| compound | system | method | remark | reaction energy of ligand uptake [eV] |
|---|---|---|---|---|
| F-covered monoclinic ZrO$_2$(-111), 18.0 F atoms/nm² | reaction Zr* + F* + Ga(NMe2)3(g) → Zr(NMe2)* + GaF(NMe2)2(g) at a top Zr atom (originally bonded to 6 F; already out on the surface, 6.4 Å from its lattice site), surface: rebuilt, cell area: 1.33 nm² | RPBE//r2SCAN+rVV10 | not checked against measurements; includes a rearrangement of the surface; the surface has many rebuilt forms, and lower ones may exist; the surface is metastable, as it has a lower form | 0.81 |
| β-ZrF4(-111) | reaction Zr(NMe2)* + F* + HNMe2(g) → Zr(NMe2)2* + HF(g) at a top Zr atom (originally bonded to 6 F), 1.80 nm² cell | rev-vdW-DF2//r2SCAN+rVV10 | not checked against measurements; a state may be metastable | 1.24 |
| β-ZrF$_4$(100) with one extra ZrF$_4$ unit | reaction Zr(OH)3* + F* + H2O(g) → Zr(OH)4* + HF(g) at the added Zr atom (originally bonded to 6 F), 1.54 nm² slab cell | RPBE//r2SCAN+rVV10 | not checked against measurements | 0.52 |
| 6-coordinate surface site on α-AlF$_3$(01-12) | reaction Al* + F* + Hdmae(g) → Al(dmae)* + HF(g) (dmae = 2-dimethylaminoethoxide) at a top Al atom (originally bonded to 6 F), 1.92 nm² slab cell | ωB97M-V//r2SCAN+rVV10 | not checked against measurements | -1.00 |